First-principles data

DD-PBE0 on HSE06 geometries gives Mg on Al's site next to Zn on Al's site in wurtzite AlN [P63mc] (charge +1, spin 3/2, about C1 symmetry, nucleus: N with 3 Al at 1.91 Å and 1 Mg at 2.25 Å, with the most spin) (remark: the ground state is unsure) a ¹⁴N isotropic hyperfine coupling constant of 5.18 MHz, a ¹⁴N anisotropic hyperfine constant b (A∥ = a + 2b) of 10.2 MHz, a quadrupolar coupling constant C_Q for nitrogen-14 of 5.15 MHz and a spin density integrated over the atom's Voronoi cell of 0.655 electrons.
DD-PBE0 on HSE06 geometries gives an Al dopant on a Ga site adjacent to a Mg dopant on a Ga site in hexagonal gallium nitride (charge 0, spin 1/2, about C1 symmetry, nucleus: N with 3 Ga at 1.90 to 1.91 Å and 1 Mg at 2.05 Å, with the most spin) (remark: may not be the lowest state of this charge; not fully relaxed; the cell is far too small for this state) a ¹⁴N isotropic hyperfine coupling constant of 1.50 MHz, a ¹⁴N anisotropic hyperfine constant b (A∥ = a + 2b) of 2.89 MHz, a quadrupolar coupling constant C_Q for nitrogen-14 of -1.42 MHz and a spin density integrated over the atom's Voronoi cell of 0.055 electrons.